Compound	Symmetry	Theory	Remark	Mixing energy relative to NaSn3 and NaBi3 in the Pm-3m structure [meV atom⁻¹]
tetragonal Na2Sn5Bi	I4/mmm	r2SCAN	doubtful: the cell and its end members may not have kept one structure	-2.829